* polar orthorhombic (Pca21) ZrO2 with Sc on 3.12% of the cation sites and F on 1.56% of the anion sites, stress-free, one quasi-random Zr31ScO63F cell: DFT-HSE06 (remark: not checked against measurements) computed energy gap (counting any defect levels) 5.57 eV
* aqueous half-reaction [VOCl(OH)(H2O)2] + e⁻ ⇌ [VCl(OH)3(H2O)]⁻: PBE0-D3(BJ)/SMD//B3LYP-D4 with no outer waters and a literature proton hydration energy (remark: the same calculation in ωB97M-V/SMD missed its lab check; the method's mean absolute error on like measurements is 0.38 V) standard reduction potential on the SHE scale -0.03 V
* clean Co(0001), inhibitor layer of 3-hexyne (bound by hexyne → C6H9* + ½ H2), 1.47 nm² cell: rev-vdW-DF2//r²SCAN+rVV10 (remark: r2SCAN+rVV10 missed its lab check on layers' densities and losses) reaction energy per added molecule from 0 to 0.7 per nm² -2.32 eV, reaction energy per added molecule from 0.7 to 1.4 per nm² -2.33 eV, reaction energy per added molecule from 1.4 to 2 per nm² -2.33 eV, reaction energy per added molecule from 2 to 2.7 per nm² -1.85 eV, reaction energy per added molecule from 2.7 to 3.4 per nm² -0.58 eV, reaction energy per added molecule from 3.4 to 4.1 per nm² 0.51 eV
* isolated neutral Fe–Cu atom pair, lowest electronic state found, classical scattering by the repulsive part of the potential, by centre-of-mass energy: scalar-relativistic LDA (remark: not checked against measurements) elastic momentum-transfer cross section Qm at 100 eV 3.22 Å², elastic momentum-transfer cross section Qm at 300 eV 2.00 Å², elastic momentum-transfer cross section Qm at 1000 eV 1.06 Å², elastic momentum-transfer cross section Qm at 3000 eV 0.565 Å²
* zinc-blende InSb, Fe_{In}, in the growth that favours it most, with chemical potentials relative to the elements of 0 eV for Fe and -0.41 eV for In: r²SCAN+rVV10 with HSE06 band edges (remark: an unsure finite-size correction; not checked against measurements) defect formation energy ΔHD,q (q = 0, EF = EV) 1.33 eV, defect formation energy ΔHD,q (q = -1, EF = EV) 1.70 eV, defect formation energy ΔHD,q (q = -2, EF = EV) 2.73 eV, defect formation energy at mid-gap 1.33 eV
* initially bare W(110), after adsorbing 1.2 F per nm², removal of one surface atom as W(g), 0.85 nm² cell: RPBE//r²SCAN+rVV10 (remark: not checked against measurements; an upper bound) ΔE_rem (minimum over sites found, any ligands supplied by the surface) 8.83 eV
* F-covered Nb(110) (3.3 F atoms per nm² on the terrace), etch step *NbOF + *F → NbOF2(g) (the Nb is an adatom, and takes F from the terrace), 1.23 nm² cell: r²SCAN+rVV10 (remark: not checked against measurements; a higher saddle may lie on the way; the open-shell product is less sure) largest cumulative energy rise from any state to a later one on the reaction and desorption pathway 5.00 eV
* 2H-WSe2, N_{Se}–P_{Se} complex, 2H polytype, at the measured lattice, charge 0: DFT-r2SCAN (remark: such values missed their lab check, which had only other elements) initial-state W 4f core-level binding energy shift relative to the pristine crystal for an atom 1.5 Å from the defect center 0.00 eV, initial-state W 4f core-level binding energy shift relative to the pristine crystal for an atom 2.7 Å from the defect center 0.06 eV, initial-state W 4f core-level binding energy shift relative to the pristine crystal for an atom 2.8 Å from the defect center -0.26 eV, selenium 3d initial-state core-level shift (CLS) in binding energy with respect to the pristine crystal, for the one atom with the lower value among 2 inequivalent types 2.8 Å from the center of the defect -0.15 eV, initial-state ΔEB(Se 3d) w.r.t. perfect crystal (one atom at r = 2.8 Å from defect center, higher-valued of 2 site types at this r) -0.02 eV, initial-state Se 3d core-level binding energy shift relative to the pristine crystal for an atom 3.3 Å from the defect center -0.12 eV
* amorphous In-Ga-Zn oxide (In:Ga:Zn = 1:2:1), Ga atom (bonded to 5 O; to 4 O without the defect; 2.58 Å from the defect) at interstitial H (charge -1; as a hydroxyl; nearest metals Ga at 2.5 Å, Ga at 2.6 Å, Zn at 2.6 Å, In at 2.8 Å and Ga at 2.8 Å): HSE06 on r²SCAN geometries (remark: such values missed their lab check; a learned potential made the glass; it may ionize in a larger cell; metals trap two of the electrons, and in HSE06 such forms are almost never as stable as charge +1; the sign means little, as η is near 1) ⁷¹Ga quadrupole coupling C_Q (eQV_zz/h) 16.7 MHz
* a-InGaZnO4 (6.9 OH/nm²), Si atom (in H3OSi; bonded to 2 H and O, and to O of the surface) of the adsorbed product of the step O-SiH3* + H2O → O-SiH2(OH)* + H2 (earlier: SiH3(NiPr2) binds at O-H and loses NiPr2 as HNiPr2), coverage 0.86 per nm²: PBEsol ΔSCF on r²SCAN+rVV10 geometries (remark: its lab check passed, but had no case like this; one small patch, and a learned potential made the glass; the surface is metastable, as it has a lower form; the product may have lower forms) Si 2p3/2 binding energy (referenced to the vacuum level of the adsorbate-free surface, calibrated to one measured line) 106.06 eV
* Si–O bond cleavage in Si(OH)3-OSi(OH)3 (a cluster model of SiO2) by NH3 in aqueous solution, 3 further explicit waters, etchant at 1 mol/L, associative path: LC-ωPBE-D3(BJ)/SMD//B3LYP-D4 (remark: this method missed its lab check; the change with temperature is unreliable) log10 k (Eyring, per bond, k in s⁻¹, 80 °C, 1 M etchant) -3.9
* clean Ru(0001), C atom (in C6H5S; bonded to 2 C and S, and to Ru of the surface) of reacted PhSH (split into C6H5S (on Ru) and H (on Ru)), coverage 0.99 per nm²: PBEsol ΔSCF on r²SCAN+rVV10 geometries (remark: not checked against measurements; other products may be lower) core-level C 1s binding-energy shift (relative to C bonded to 2 C and S in gaseous PhSH, after adding the adsorbate-free surface's work function) -1.27 eV
* CH3CNCH3* → CH3NCCH2* + H* step on ruthenium/silicon-terminated CsCl-type RuSi(110): r²SCAN+rVV10//rev-vdW-DF2 (remark: not checked against measurements) ΔE of reaction with adsorbates at infinite separation 0.36 eV
* 2H-MoS2 (P63/mmc), Ru_{i}: DD-RSH-CAM Ru–S nearest-neighbour bond length for charge +2 2.39 Å, Ru–S nearest-neighbour bond length for charge +1 2.24 Å, Ru–S nearest-neighbour bond length for charge 0 2.21 Å, Ru–S nearest-neighbour bond length for charge -1 2.18 Å, Ru–S nearest-neighbour bond length for charge -2 2.17 Å
* gas-phase EI fragmentation pathway SbClBr2 + e⁻ → SbClBr + Br⁺ + 2e⁻: r²SCAN-D4//ωB97X-D3(BJ) (remark: not checked against measurements) thermodynamic threshold energy at 0 K 14.63 eV
* aqueous SiH3-Br + H2O reaction (Si–Br cleavage assisted by HF), 3 further explicit waters, etchant at 1 mol/L, associative path: PBE0-D3(BJ)/SMD//B3LYP-D4 (remark: this method missed its lab check; rough, as its top isn't a saddle) Gibbs energy of activation at 25 °C taken as the largest increase from the reactants or any preceding minimum on or off the reaction path 34.3 kJ mol⁻¹, log10 k (Eyring, per bond, k in s⁻¹, 25 °C, 1 M etchant) 6.8
* 4H-SiC, C_{i}–O_{i} complex, 4H polytype, charge -1, spin 1/2, about Cs symmetry, nucleus: C with 1 C at 1.41 Å and 2 Si at 1.76 to 1.82 Å, part of the defect and with the most spin: PBEsol on HSE06 geometries A_iso(¹³C) 27.9 MHz, b(¹³C) (where A∥ = a + 2b) 45.8 MHz, ∫(ρ↑ − ρ↓) dV over the atom's Voronoi cell 0.494 electrons
* amorphous In-Ga oxide (In:Ga = 1:1), In atom (bonded to 5 O; 3.04 Å from the defect) at interstitial H (charge +1; as a hydroxyl; nearest metals In at 2.7 Å, In at 2.7 Å, In at 2.9 Å, Ga at 2.9 Å and In at 3.0 Å): DFT-r2SCAN (remark: such values missed their lab check, which had only other elements; a learned potential made the glass) ¹¹⁵In quadrupole coupling C_Q (eQV_zz/h) 259 MHz, EFG tensor asymmetry 0.59
* N(ads) layer on Ni/Si-terminated NiSi(010) (unit cell with b < a < c), 1.16 nm² cell: optB88-vdW//rev-vdW-DF2 (remark: not checked against measurements; the surface itself rearranges) integral formation energy per adsorbate at 8.7 nm⁻², referred to gaseous N2 -0.83 eV, integral formation energy per adsorbate at 10.4 nm⁻², referred to gaseous N2 -0.68 eV, integral formation energy per adsorbate at 12.1 nm⁻², referred to gaseous N2 -0.59 eV, integral formation energy per adsorbate at 13.9 nm⁻², referred to gaseous N2 -0.46 eV
* the gas-phase dissociation Ir(NMe2)3 → Ir(NMe2)2 + NMe2: ωB97M-V//ωB97X-D3(BJ) (remark: not checked against measurements) ΔE_diss(0 K) 2.89 eV
* gas-phase DI process e⁻ + RhF(CO)3 → 2e⁻ + RhF(CO)2⁺ + CO: B2GP-PLYP-D3(BJ)//ωB97X-D3(BJ) (remark: not checked against measurements) thermodynamic threshold energy at 0 K 11.03 eV
* yttrium aluminum garnet (Y3Al5O12), N_{O}: r²SCAN with HSE06 band edges (remark: a further charge may be stable; this method missed its lab check) lower limit of the stable charge states -1 e
* isolated neutral B–Sc atom pair, lowest electronic state found, relative to the separate atoms: scalar-relativistic r²SCAN (remark: not checked against measurements) interaction energy at a separation of 1.4 Å 1.876 eV, interaction energy at a separation of 1.5 Å 0.529 eV, interaction energy at a separation of 1.6 Å -0.346 eV, interaction energy at a separation of 1.8 Å -1.916 eV
* gas-phase reaction GaF3(py) → GaF3 + pyridine, py: pyridine: ωB97M(2)//PBE0-D3(BJ) (remark: this method missed its lab check) bond dissociation enthalpy at 298 K 168.7 kJ mol⁻¹